DFT results

According to SevenNet-0 (machine-learned potential), In1 O8 P2 Ta1 (C2/m) has a min. optical phonon freq. at Γ (imag. as negative) of -52.02 1/cm.

According to PET-OMat-S (machine-learned potential), Co2 Ni1 Pt1 Ru4 (Amm2) has a shear modulus (VRH average) of 106.7 GPa, a modulus of elasticity (Hill average) of 278.3 GPa, a Poisson's ratio νH in the Hill approximation of 0.304, a vL (polycrystal) of 5.522 km/s, a speed of sound (shear waves, polycrystal) of 2.931 km/s and a ΘD (elastic) of 415.1 K.

At the DFT (PBEsol) level, Cd1 Pb3 S4 (I4/mmm) shows a calculated electronic band gap of 0.00 eV.

At the r2SCAN meta-GGA level, Fe1 Lu1 O6 Sr2 (Fm3̄m) (under biaxial strain of +2% in the (001) plane, other dimensions fixed) (remark: not the ground state) shows a maximum local spin moment of 2.607 μ_B, an elastic strain energy of 10.88 meV/atom and a mean in-plane normal stress in the tension-positive convention of 6.971 GPa.

According to DFT (PBEsol), Ru1 Si1 Zr1 (P6̄2m) ([112̄0] axis strained uniaxially by +4.5%) has a refractive index at 193 nm of 1.973 and a k (193 nm) of 2.024.

According to DFT (PBEsol), Au4 Cr3 Pt1 (P2/m) ([100] axis strained uniaxially by -1.2%) has an electronic DOS in a window of about ±0.4 eV centered on the Fermi energy of 0.686 states/eV per atom, a maximum local spin moment of 3.359 μ_B, an elastic strain energy of 2.157 meV/atom and an axial stress under uniaxial loading (tensile positive) of -3.031 GPa.

At the rMS-RPBEl level, Ni1 Sb1 Sn1 (R3̄m) (-1% (0001) biaxial strain) shows an electronic DOS in a window of about ±0.2 eV centered on the Fermi energy of 0.525 states/eV per atom.

At the DFT (PBEsol) level, Pd2BiTe3 (P-3m1) shows a compression modulus of 64 GPa.